DFT results

Task: estimate the HSE06 result for titanium-site nickel (Ni_Ti) in LiNbO3-type ZnTiO₃ (1 of 8 replaced).
Answer: lattice constant a 5.064 Å, lattice constant c 13.60 Å, mean distance from the doped site to its 3 nearest neighbours 1.861 Å and change in volume per atom -1.547 %

Q: What does r2SCAN give for PdAu₃Cu₂In₃ in P6̄2m?
A: The lattice constant a is 7.682 Å and the lattice constant c is 3.028 Å.

Q: What does r2SCAN give for c-Zr3N4 in I-43d?
A: The lattice constant a is 6.776 Å.
In experiments on it, a = 6.74 Å (cubic (c-Zr3N4)).

Task: estimate the r2SCAN result for Nb₃WMo₂ in Cmmm.
Answer: lattice constant a 4.543 Å, lattice constant b 13.73 Å, lattice constant c 3.215 Å, density 10.84 g/cm³, mean distance to the nearest neighbour 2.777 Å and shortest distance between two atoms 2.771 Å

Task: estimate the r2SCAN result for arsenic-site silicon (Si_As) (site 2 of 2) in In₆PAs₂Sb₃ in P3m1 (1 of 6 replaced).
Answer: lattice constant a 4.440 Å, lattice constant c 21.93 Å, mean distance from the doped site to its 4 nearest neighbours 2.596 Å and change in volume per atom -0.440 %

Task: estimate the r2SCAN result for Sr₄CaB₃N₆ in Im3̄m.
Answer: lattice constant a 7.614 Å

Task: estimate the r2SCAN result for silver-site gold (Au_Ag) in Mo₇Ag in C2/m (1 of 4 replaced).
Answer: lattice constant a 5.479 Å, lattice constant b 8.902 Å, lattice constant c 5.488 Å, mean distance from the doped site to its 14 nearest neighbours 2.923 Å and change in volume per atom 0.060 %

Task: estimate the r2SCAN result for Ti3Pt5 in P4/mmm.
Answer: lattice constant a 3.317 Å and lattice constant c 11.36 Å

Q: What does r2SCAN give for TaNbCo4 in P-6m2?
A: The lattice constant a is 4.783 Å and the lattice constant c is 7.867 Å.

Q: What does r2SCAN give for MgZnGe₃O₈ in Cm?
A: The lattice constant a is 9.845 Å, the lattice constant b is 5.691 Å and the lattice constant c is 4.906 Å.

Task: estimate the r²SCAN+D3(BJ) result for HfZr₂S₃Se₃ in Cm.
Answer: lattice constant a 19.28 Å, lattice constant b 3.713 Å, lattice constant c 6.019 Å, density 5.349 g/cm³, mean distance to the nearest neighbour 2.588 Å and β of the conventional cell 90.01 °

Q: What does r2SCAN give for VCr in Fd-3m?
A: The lattice constant a is 5.791 Å, the density is 7.042 g/cm³, the mean distance to the nearest neighbour is 2.508 Å and the shortest distance between two atoms is 2.508 Å.

Task: estimate the r2SCAN result for IrPd2Sn4 in R-3m.
Answer: lattice constant a 4.211 Å, lattice constant c 28.67 Å, density 9.953 g/cm³, mean distance to the nearest neighbour 2.688 Å and shortest distance between two atoms 2.664 Å

Task: estimate the r2SCAN result for In substituting for Zn in BaPtZn in P63/mmc (1 in 12).
Answer: lattice constant a 4.449 Å, lattice constant c 18.50 Å, mean distance from the doped site to its 3 nearest neighbours 2.671 Å and change in volume per atom 1.339 %

Q: What does r2SCAN give for BaCa₂LaAg₄ in R3̄m?
A: The lattice constant a is 5.384 Å and the lattice constant c is 26.86 Å.

Q: What does PBEsol give for Br substituting for F in PdZnF4 in I-4 (1 in 16) (remark: doubtful)?
A: The lattice constant a is 6.398 Å and the lattice constant c is 4.882 Å.

Q: What does r2SCAN give for Pt substituting for Os in ThOs2 in Fd-3m (1 in 16)?
A: The lattice constant a is 7.702 Å, the mean distance from the doped site to its 6 nearest neighbours is 2.767 Å and the change in volume per atom is 0.241 %.

Q: What does r2SCAN give for Pt₅Cu₂Ga in Pbam?
A: The lattice constant a is 5.396 Å, the lattice constant b is 10.71 Å and the lattice constant c is 3.937 Å.

Q: What does r2SCAN give for V₂RhGa in I4/mmm?
A: The lattice constant a is 4.128 Å, the lattice constant c is 12.59 Å, the density is 8.499 g/cm³, the mean distance to the nearest neighbour is 2.553 Å and the shortest distance between two atoms is 2.552 Å.

Task: estimate the r²SCAN+D3(BJ) result for sulfur-site arsenic (As_S) (site 1 of 6) in NbWMoS₆ in P3m1 (1 of 24 replaced).
Answer: lattice constant a 3.222 Å, lattice constant c 18.29 Å, mean distance from the doped site to its 3 nearest neighbours 2.613 Å and change in volume per atom 0.153 %

Q: What does r²SCAN+D3(BJ) give for gallium-site aluminum (Al_Ga) (next to 1 Ga, 2 Se and 1 Te) in ordered In₀.₂₅Ga₀.₇₅Te₀.₂₅Se₀.₇₅ in P1 (1 of 12 replaced)?
A: The lattice constant a is 3.887 Å, the lattice constant b is 6.740 Å, the lattice constant c is 8.689 Å, the mean distance from the doped site to its 4 nearest neighbours is 2.499 Å and the change in volume per atom is 0.041 %.

Task: estimate the PBEsol result for AuIn₂ in P31m.
Answer: lattice constant a 7.616 Å and lattice constant c 3.927 Å

Task: estimate the r²SCAN+D3(BJ) result for Ca₃Sb₂S₄Te₂ in R3̄m.
Answer: lattice constant a 4.077 Å and lattice constant c 59.87 Å

Q: What does HSE06 give for chlorine-site selenium (Se_Cl) in K₄HClBr₂ in P2/m (1 of 4 replaced)?
A: The lattice constant a is 7.905 Å, the lattice constant b is 4.565 Å, the lattice constant c is 7.805 Å, the mean distance from the doped site to its 6 nearest neighbours is 3.274 Å and the change in volume per atom is 1.551 %.

Task: estimate the r2SCAN result for gallium-site aluminum (Al_Ga) in YPd₅Ga in P4/mmm (1 of 4 replaced).
Answer: lattice constant a 4.084 Å, lattice constant c 7.061 Å, mean distance from the doped site to its 8 nearest neighbours 2.506 Å and change in volume per atom -0.105 %

Q: What does r2SCAN give for Mn₃Cu₃Se₈ in R3̄m?
A: The lattice constant a is 7.334 Å and the lattice constant c is 18.03 Å.

Task: estimate the r2SCAN result for Ge substituting for Ga (site 2 of 3) in MgLa2Zn3Ga4 in C222 (1 in 12).
Answer: lattice constant a 6.141 Å, lattice constant b 6.152 Å, lattice constant c 10.74 Å, mean distance from the doped site to its 4 nearest neighbours 2.588 Å and change in volume per atom 0.118 %

Q: What does r2SCAN give for ruthenium-site copper (Cu_Ru) in Ru₂AlSi in P4/mmm (1 of 16 replaced)?
A: The lattice constant a is 2.934 Å, the lattice constant c is 5.907 Å, the mean distance from the doped site to its 14 nearest neighbours is 2.727 Å and the change in volume per atom is -0.016 %.

Task: estimate the r2SCAN result for ordered AlP₀.₅As₀.₂₅Sb₀.₂₅ in Amm2.
Answer: lattice constant a 4.029 Å, lattice constant b 8.066 Å and lattice constant c 11.41 Å

Task: estimate the r2SCAN result for ordered Sn₀.₃₇₅Ge₀.₆₂₅Se₀.₁₂₅Te₀.₈₇₅ in P1.
Answer: lattice constant a 4.261 Å, lattice constant b 7.896 Å and lattice constant c 14.18 Å

Task: estimate the PBEsol result for rubidium-site calcium (Ca_Rb) in Rb₂PdAgF₆ in I4/mmm (1 of 6 replaced).
Answer: lattice constant a 6.143 Å, lattice constant c 8.578 Å, mean distance from the doped site to its 12 nearest neighbours 2.754 Å and change in volume per atom 0.165 %

Task: estimate the HSE06 result for MgPbSe2 in R3m.
Answer: lattice constant a 4.033 Å, lattice constant c 21.20 Å, density 6.498 g/cm³, mean distance to the nearest neighbour 2.836 Å and shortest distance between two atoms 2.731 Å